Simulation summary

r²SCAN gives Lu2Cr2WO12 (space group Fddd) a net spin moment of 0.00 μ_B/atom.
r²SCAN predicts that Cu13Se2S5 (space group P2_1) has a bulk modulus K of 75 GPa.
r²SCAN gives KSc3S5 (space group Pnma) a mean atomic volume of 23.1 Å³/atom.
r2SCANh predicts that MnHfO3 (space group R3c) has an enthalpy of formation of -3.09 eV/atom.
r²SCAN gives NaPd2Pt6Si6 (space group Cmm2) an enthalpy of formation of -0.64 eV/atom.
r²SCAN predicts that B2 ScAl (space group Pm-3m) has a mean atomic volume of 19.1 Å³/atom.
r²SCAN gives Sc4Hf3O12 (space group P-1) an elongation of the Wulff shape of 1.03, a Wulff shape flatness of 1.15, a fractional area of the dominant set of symmetry-equivalent faces on the Wulff polyhedron of 25 %, a surface energy weighted by Wulff facet area fractions of 1.17 J/m², a nanoparticle formation energy (size 5 nm) of -3.698 eV/atom and an equilibrium morphology sphericity of 0.87.
G0W0 from r2SCAN (with r2SCAN's spin-orbit coupling added) predicts that HgBe3Te4 (space group P-4m2) has a computed smallest direct gap from G0W0 with spin-orbit coupling of 2.42 eV and a lowest direct bandgap relative to the fundamental bandgap (one-shot GW with spin-orbit interaction) of 0.59 eV.
DFT-LDA predicts that VCuSi (space group P4/nmm) has a volumetric mass density of 6.55 g/cc, a decomposition energy ΔEd (compound minus competing phases) of 57 meV atom⁻¹ and a DOS at EF of 0.23 per eV per atom.
the study of a defect (r2SCAN, along one configuration coordinate) gives a sodium-for-calcium substitution in K3Ca12Bi4Se3I3Br6 (space group Pm-3n) a room-temperature spectral width of the acceptor emission of 0.37 eV and a HR factor of the defect of 20.1.
r²SCAN predicts that PtSO4 (space group P42/m) has a bulk modulus K of 37 GPa.
r²SCAN predicts that M'-type lutetium tantalate has a volumetric mass density of 9.77 g/cc, a decomposition energy ΔEd (compound minus competing phases) of -64 meV atom⁻¹ and a cohesive energy of 7.47 eV/atom. Measurements on LuTaO4 (phase not stated) find a density of 9.75 g/cm³.